DFT results

Task: estimate the HSE06 result for a (010) slab of IrPTe (Pca21) (12.1 Å film).
Answer: calculated band gap 1.24 eV

Q: What does PBEsol give for a (10-10) slab of Sn2Ga3FeSc3 (P-62m) (6.0 Å film)?
A: The calculated band gap is 0.00 eV.

Q: What does WC give for AlTa2 (I4/mcm)?
A: The density of states within about 0.2 eV of the Fermi level is 0.575 states/eV per atom.

Task: estimate the r2SCAN result for Ti4LaBa3O12 (P4/mmm).
Answer: density of states within about 0.4 eV of the Fermi level 0.193 states/eV per atom

Task: estimate the PET-OMat-S (machine-learned potential) result for RhMnAs (P63mc).
Answer: lowest optical phonon at the zone centre (negative if imaginary) 68.65 cm⁻¹

Q: What does SOGGA give for Al substituting for Ge (4-fold site) in Sr2ScIr4Ge3 (P-4m2) (1 in 12)?
A: The density of states within about 0.4 eV of the Fermi level is 0.406 states/eV per atom.

Q: What does PBEsol give for a (11-20) slab of CoFeMn2 (R3m) (4.9 Å film) (remark: doubtful)?
A: The mean distance to the nearest neighbour is 2.324 Å, the distance between the film's outermost nuclei is 3.794 Å and the shortest distance between two atoms is 2.277 Å.

Q: What does r2SCAN+D3(BJ)-ATM give for a neutral O vacancy in Hf6O (P-31m) (28-atom cell, Hf-rich)?
A: The defect formation energy is 0.07 eV.

Q: What does LDA give for Ga substituting for Zn (6-fold site) in Au6Zn8Sn (R-3) (1 in 16) (remark: doubtful: it includes the strain energy of another functional's geometry)?
A: The substitution energy is -0.02 eV.

Q: What does vdW-DF2 give for Ni3Co2Si10 (I4/mmm)?
A: The density of states within about 0.4 eV of the Fermi level is 0.242 states/eV per atom.

Task: estimate the PBEsol result for Nb3TaMg8O18 (P3).
Answer: energy of formation -2.88 eV/atom

Task: estimate the HSE06 result for a substitutional Mg impurity at the Sn site (MgSn) in D019 SnFe3 (1 in 6).
Answer: density of states within about 0.4 eV of the Fermi level 0.306 states/eV per atom, spin polarisation near the Fermi level -29.06 % and largest spin moment on one atom 3.154 μB

Q: What does r2SCAN give for a (110) slab of SnInAg (F-43m) (7.0 Å film)?
A: The density of states within about 0.2 eV of the Fermi level is 0.625 states/eV per atom.

Task: estimate the PBEsol result for a (10-10) slab of Al3ZnMg3Ge2 (P-62m) (11.7 Å film).
Answer: work function 3.79 eV

Q: What does r2SCAN give for a (110) film of PtTa (about 9 Å thick ({11-22} on the underlying hexagonal axes), with Cu for the outermost Pt)?
A: The density of states within about 0.2 eV of the Fermi level is 0.707 states/eV per atom.

Q: What does r2SCAN+rVV10 give for a (110) slab of Fe3RuTi4 (P4/mmm) (10.4 Å film)?
A: The surface energy is 3.16 J/m2.

Q: What does r2SCAN give for a substitutional Li impurity at the Mg site (LiMg) (next to 12 Mg) in Mg7Sb (Fm-3m) (1 in 28)?
A: The lattice constant a is 8.952 Å, the mean distance from the doped site to its 12 nearest neighbours is 3.146 Å and the change in volume per atom is -0.360 %.

Q: What does WC give for a substitutional Lu impurity at the Ba site (LuBa) in tetragonal TiBaO3 (P4mm) (1 in 8) (remark: doubtful: it includes the strain energy of another functional's geometry)?
A: The substitution energy is 0.10 eV.

Q: What does HSE06 give for a (001) slab of CuNi (I41/amd) (5.2 Å film) (remark: doubtful: it includes the strain energy of another functional's geometry)?
A: The surface energy is 0.82 J/m2.

Q: What does LDA give for a substitutional As impurity at the Se site (AsSe) (site 2 of 6) in a sheet of Bi2ScSbSe6 (1 in 24) (remark: doubtful)?
A: The net spin moment of the cell is 0.067 μB and the largest spin moment on one atom is 0.004 μB.

Task: estimate the PBEsol result for a neutral Rb-site vacancy (VRb) in Cd2KRbAs2 (P-3m1) (24-atom cell).
Answer: calculated gap between filled and empty levels 0.000 eV

Task: estimate the r2SCAN result for the (110) surface of Ti3Pd2 (P4/mmm) (4.0 Å film).
Answer: net moment 0.53 μB/atom

Q: What does BLYP give for a substitutional Se impurity at the Ru site (SeRu) in B20 RuGe (P213) (1 in 16)?
A: The calculated gap between filled and empty levels is 0.000 eV.

Q: What does HSE06 give for Ba3Zr2PbO9 (P-3m1)?
A: The lattice constant a is 5.960 Å, the lattice constant c is 7.302 Å, the density is 6.990 g/cm³, the mean distance to the nearest neighbour is 2.267 Å and the mean distance from Ba to its 12 nearest neighbours is 2.981 Å.

Q: What does r2SCAN+rVV10 give for a substitutional Pb impurity at the Y site (PbY) (site 2 of 2) in SnMnY2O6 (R3) (1 in 8)?
A: The net spin moment of the cell is 19 μB and the largest spin moment on one atom is 4.269 μB.

Task: estimate the Stillinger-Weber (force field) result for Cd3ZnS2Te2 (P3m1).
Answer: elastic constant C44 26.71 GPa, Poisson's ratio (Hill average) 0.281, longitudinal speed of sound in a polycrystal 4.092 km/s, transverse speed of sound in a polycrystal 2.258 km/s and elastic Debye temperature 247.3 K

Q: What does HSE06 give for Mg2SeS5 (C2/c) (remark: doubtful: it includes the strain energy of another functional's geometry)?
A: The energy of formation is -0.44 eV/atom.

Task: estimate the r2SCAN result for a neutral Al-site vacancy (VAl) (site 1 of 2) in Al2FeLaO6 (R3) (40-atom cell, from the pure elements) (remark: not the ground state; doubtful).
Answer: defect formation energy 9.87 eV

Task: estimate the PBEsol+DMFT result for a substitutional Al impurity at the Sn site (AlSn) (6-fold site) in Sn2Co2Cu (Pmma) (12.5% Al).
Answer: largest lasting moment of a d shell in the paramagnet 0.271 μB and largest instantaneous moment of a d shell 1.375 μB

Q: What does PBEsol give for RhCoNiAl3 (P3m1)?
A: The density of states within about 0.4 eV of the Fermi level is 0.550 states/eV per atom, the spin polarisation near the Fermi level is 1.42 % and the largest spin moment on one atom is 0.389 μB.

Q: What does LDA give for Bi substituting for Te (site 6 of 6) in MgCdTe2 (Pmm2) (16.7% Bi)?
A: The calculated gap between filled and empty levels is 0.000 eV.

Q: What does PBEsol give for ZnCdSi2As4 (I-4)?
A: The hole mass (harmonic mean over directions) is 0.154 m_e, the shear modulus (Hill average) is 37.70 GPa, the Young's modulus (Hill average) is 96.05 GPa, the elastic constant C11 is 107.2 GPa, the elastic constant C12 is 51.59 GPa and the elastic constant C13 is 55.00 GPa.